Computed values

## TaW2Ti4V2 (space group C2/m)
DFT (PBEsol) results
volume: 15.6 Å³/atom

## Ta$_{4}$Ir$_{3}$ (space group P6/mmm, #191)
AM05 results
density of states within about 0.2 eV of the Fermi level: 0.721 states/eV per atom

## TiIr (space group P4/mmm), +0.8% uniaxial strain along [110]
HSEsol results
calculated band gap: 0.00 eV
experiment: unstrained TiIr (phase not stated): band gap 0 eV (a metal, no gap)

## WRu$_{4}$Al$_{3}$ (space group I4/mmm, #139)
r2SCAN-L results
density of states within about 0.2 eV of the Fermi level: 0.318 states/eV per atom

## cubic CaSiO$_{3}$ perovskite (space group Pm$\bar{3}$m, #221), -0.75% biaxial strain in the (001) plane
HSE06+BSE results
refractive index at 589 nm with excitons: 1.944
experiment: unstrained CaSiO3 (wollastonite, P-1): refractive index 1.635 (single crystal, at 589 nm, mean index of biaxial crystal)

## Li$_{7}$In (space group P$\bar{1}$, #2)
HISS results
volume: 19.5 Å³/atom

## BiTe2Cl4 (space group P-1)
MN12-SX results
calculated smallest direct gap: 1.812 eV

## CaMgAg2Al2 (space group P-3m1)
SevenNet-0 (machine-learned potential) results
remark: doubtful: it relaxed to a cell whose proportions differ from the given one's by over 8%
formation energy: -0.24 eV/atom

## HfS$_{3}$ (space group P2$_{1}$/m, #11), +1.5% uniaxial strain along [100]
HSE06+D3 results
electron effective mass: 0.59 m_e

## Cu$_{3}$Pb (space group Pmmn, #59)
DFT-LDA results
density of states within about 0.2 eV of the Fermi level: 0.299 states/eV per atom

## Na$_{3}$Mn$_{2}$BiO$_{6}$ (space group C2, #5), +2.25% biaxial strain in the (001) plane
PBEsol+DMFT results
largest lasting moment of a d shell in the paramagnet: 3.922 μB
largest instantaneous moment of a d shell: 3.994 μB

## ordered FeCo$_{2}$In$_{0.75}$Ga$_{0.25}$ (space group Pm$\bar{3}$m, #221)
PBEsol+DMFT results
largest lasting moment of a d shell in the paramagnet: 2.676 μB
largest instantaneous moment of a d shell: 2.845 μB

## LiLuNiSi (space group F-43m)
B3LYP results
remark: without LO-TO splitting
highest zone-center phonon: 388 cm-1

## Ga$_{2}$B$_{2}$N$_{3}$As (space group Imm2, #44)
r2SCAN meta-GGA results
hole mass (harmonic mean over directions): 0.594 m_e

## BaPb$_{2}$Te$_{2}$Se (space group Immm, #71)
DFT-LDA results
electron effective mass: 0.18 m_e

## Hf$_{8}$W (space group I4/mmm, #139)
AM05 results
density of states within about 0.2 eV of the Fermi level: 1.536 states/eV per atom

## AgAuGa2S8 (space group P-1)
r2SCAN+SOC results
remark: doubtful: it includes the strain energy of another functional's geometry
formation energy: -0.21 eV/atom

## Ga$_{2}$AlP$_{3}$ (space group Cm, #8), at 2 GPa
r2SCAN meta-GGA results
longest distance from P to its first shell of neighbours: 2.359 Å
change in volume: -2.122 %

## ZnSn$_{3}$O$_{4}$ (space group P4mm, #99)
GW (G₀W₀@r2SCAN) results
calculated smallest direct gap: 1.946 eV

## HfVPt$_{2}$Se$_{8}$ (space group P2/m, #10), spins ferromagnetic
DFT-LDA results
density of states within about 0.4 eV of the Fermi level: 0.442 states/eV per atom
spin polarisation near the Fermi level: 42.07 %
largest spin moment on one atom: 1.212 μB

## Sc$_{6}$O (space group P$\bar{3}$1m, #162)
DFT (PBEsol) results
remark: without LO-TO splitting
highest zone-center phonon: 379 cm-1

## MgZn3S4 (space group P-43m)
r2SCAN+SOC results
formation energy: -1.15 eV/atom

## ordered Y$_{3}$Sc$_{0.5}$Ga$_{0.5}$N$_{4}$ (space group P2/m, #10)
r2SCAN0 results
calculated band gap: 2.31 eV

## Al4Zr2C5 (space group R-3m), +1% uniaxial strain along [1-100]
r2SCAN meta-GGA results
density of states within about 0.4 eV of the Fermi level: 0.152 states/eV per atom
energy relative to the unstrained cell: 1.268 meV/atom
uniaxial stress, positive in tension: 3.428 GPa